First-principles data

Task: estimate the PBEsol result for AlCu in P4/mmm, #123.
Answer: mean density of states in a window of roughly ±0.2 eV centred on EF 0.361 states/eV per atom

Task: estimate the PBE result for a (001) surface slab of HfNi (thickness ≈ 10 Å, Zr substituted for the outermost Hf).
Answer: mean density of states in a window of roughly ±0.2 eV centred on EF 0.822 states/eV per atom

Task: estimate the PBE result for a (100) film of CaBGeP (about 8 Å thick (on the ordered crystal's own axes), with Pb for the outermost Ge) (remark: doubtful).
Answer: mean density of states in a window of roughly ±0.2 eV centred on EF 0.502 states/eV per atom

Task: estimate the r2SCAN result for the (010) face of HfNbN₂ in C2/m, #12 (6.1 Å thick film).
Answer: mean density of states in a window of roughly ±0.2 eV centred on EF 0.510 states/eV per atom

Task: estimate the PBE result for the (0001) face of Mg₃Au in P6₃/mmc, #194 (17.2 Å thick film).
Answer: mean density of states in a window of roughly ±0.2 eV centred on EF 0.338 states/eV per atom

Task: estimate the PBEsol result for the (010) surface of PtPdGeSi in P21/m (3.6 Å film).
Answer: mean density of states in a window of roughly ±0.2 eV centred on EF 0.628 states/eV per atom

Q: What does PBEsol give for the (010) face of TaWSi₄ in Cmmm, #65 (8.0 Å thick film)?
A: The mean density of states in a window of roughly ±0.2 eV centred on EF is 0.382 states/eV per atom.

Task: estimate the revPBE result for the (010) face of FeB-type YNi (4.1 Å thick film) (remark: doubtful).
Answer: mean density of states in a window of roughly ±0.2 eV centred on EF 0.507 states/eV per atom

Task: estimate the PBE result for the (112̄0) face of RuIr in R3̄m, #166 (6.7 Å thick film).
Answer: mean density of states in a window of roughly ±0.2 eV centred on EF 1.282 states/eV per atom

Task: estimate the LDA result for the (101) surface of MoN in I4/mmm (5.5 Å film).
Answer: mean density of states in a window of roughly ±0.2 eV centred on EF 0.812 states/eV per atom

Task: estimate the PBEsol result for the (10-10) surface of alpha-Ta2C in P-3m1 (13.5 Å film).
Answer: mean density of states in a window of roughly ±0.2 eV centred on EF 0.656 states/eV per atom

Task: estimate the PBEsol result for ZrTiN2 in P4/mmm.
Answer: mean density of states in a window of roughly ±0.2 eV centred on EF 0.404 states/eV per atom and average vF 7.517 10⁵ m/s

Task: estimate the PBE result for 1T-PtSe₂ in P3̄m1, #164.
Answer: mean density of states in a window of roughly ±0.2 eV centred on EF 0.229 states/eV per atom

Task: estimate the PBE result for a (001) surface slab of SrLaI₄ (~9 Å thick) (remark: doubtful).
Answer: mean density of states in a window of roughly ±0.2 eV centred on EF 0.720 states/eV per atom

Task: estimate the PBEsol result for the (001) face of Fe₂As in P4/nmm, #129 (5.8 Å thick film).
Answer: mean density of states in a window of roughly ±0.2 eV centred on EF 0.741 states/eV per atom, spin polarization around the Fermi energy -20.42 % and largest atomic spin magnetic moment 2.416 Bohr magnetons

Q: What does PBE give for the (010) surface of HfWCo2Si2 in Pmc21 (7.1 Å film)?
A: The mean density of states in a window of roughly ±0.2 eV centred on EF is 0.929 states/eV per atom.